vdW-DF2 gives ordered TiSi0.5Ge0.5 (P2/m) a cell volume per atom of 16.9 Å3/atom.